Compound; Space group; System; Theory; Remark; Result
cubic Y2O3; Ia-3; Y vacancy; PBE0; the host may rearrange around v_Y(+1); transition level above valence band (+1/0) 1.29 eV
Zn2TiO4; Imma; (001) surface, ending in Zn over 2 O, from the bulk band edges; r²SCAN; -; ionization potential 6.07 eV
InSnTe3; C2/m; -; r2SCAN+rVV10; -; "nearest neighbours (In–Te) 2.89 Å; nearest neighbours (Sn–Te) 2.95 Å"
Mg6Ir; Cmcm; (111)-oriented surface, terminated by Mg over Mg, Mg, Mg and Ir; r²SCAN; -; surface energy 0.93 J/m²